Simulation summary

Sn2WSiO8 (R3m); r²SCAN; formation energy -1.92 eV per atom
CdZnSn2O6 (R3), (10-10) plane strained biaxially by -2.25%; HSE06@PBE; calculated minimum direct band gap 3.042 eV
Nb (Im-3m), (001) plane strained biaxially by +1.5%; PET-OMAD-S (machine-learned potential); strain energy 3.955 meV/atom; average in-plane stress (σ_xx + σ_yy)/2 (tensile > 0) 2.434 GPa
InBPSb (P3m1); PET-OMat-S (machine-learned potential) (remark: without LO-TO splitting); highest Γ-point phonon frequency 757 cm⁻¹
TiSnS2Se2 (C2/m); PBE+D3(BJ); D(E) averaged from about 0.2 eV below to about 0.2 eV above E_F 0.289 states/eV per atom
LiAg3Pd2H4 (Amm2), -1% uniaxial strain along [100]; PET-MAD-S 1.6 (machine-learned potential); volume 11.1 Å³/atom
BiFeO3 (R3c), under biaxial strain of +1.5% in the (0001) plane, other dimensions fixed; GGA-PBEsol (remark: not the ground state); D(E) averaged from about 0.2 eV below to about 0.2 eV above E_F 0.635 states/eV per atom; spin polarisation of the electronic states near the Fermi level -56.50 %; max. atomic spin moment m_s 2.943 μ_B; average in-plane stress (σ_xx + σ_yy)/2 (tensile > 0) 4.598 GPa [experiment: unstrained BiFeO3 (perovskite, R3c): ordered moment 3.7 μB (for Fe, neutron diffraction)]
zinc-blende GaSb (F-43m); LDA; average nearest-neighbour interatomic distance 2.623 Å; cell length a 6.057 Å; mean bond length between the Ga site and its 4 nearest neighbours 2.623 Å [experiment: a = 6.096 Å (zincblende, 298 K)]